Calculated properties

crystal & symmetry & case & functional & remark & result \\
\hline
Y$_5$Ti$_3$N$_8$ & R$\bar{3}$m, no. 166 & - & LDA & - & electronic DOS in a window of about ±0.4 eV centered on the Fermi energy 0.285 states/eV per atom \\
Eu$_3$TiPt$_4$ & P4/mmm, no. 123 & - & HSE06 & - & computed energy band gap 0.00 eV \\
Mg3GaN3 & P63/mmc & - & PBEsol & without LO-TO splitting & highest optical phonon frequency at Γ 851 cm⁻¹ \\
C$_7$H$_{13}$Cl$_2$N & P2$_1$2$_1$2$_1$, no. 19 & under 0.5 GPa pressure & rVV10 & doubtful: the cell isn't fully relaxed & computed energy band gap 4.70 eV \\
CoNi$_2$Ge$_4$ & C2/m, no. 12 & - & PBEsol & - & heat of formation -0.25 eV/atom \\
Rb$_2$LiAuH$_6$ & I4/mmm, no. 139 & uniaxial strain ε = -1% along [100] & GLLB-SC & doubtful & hole effective mass (harmonic mean over directions) 1.175 mₑ \\
NbAs & I4$_1$md, no. 109 & - & LAK & - & heat of formation -0.71 eV/atom \\
MgPdAu$_6$ & I4/mmm, no. 139 & biaxially strained by -2.4% in the (001) plane & r2SCAN & - & unit cell dimension c 17.35 angstrom; volumetric mass density 16.13 g/cm^3; strain component in the direction normal to (001) 3.932 % \\
Fe$_6$PtPdNi$_2$ & P4mm, no. 99 & - & MACE-MPA-0 (machine-learned potential) & - & bulk modulus K 161 GPa \\
AgGa$_5$ & I4/mcm, no. 140 & - & HSE06 & - & electronic DOS in a window of about ±0.4 eV centered on the Fermi energy 0.283 states/eV per atom \\
MgZn$_3$Hg$_2$Te$_6$ & C2, no. 5 & biaxially strained by -1.6% in the (001) plane & revM11 & - & computed energy band gap 5.56 eV \\
RhGa$_2$Al$_6$ & P$\bar{6}$2m, no. 189 & - & MACE-MPA-0 (machine-learned potential) & - & heat of formation -0.26 eV/atom \\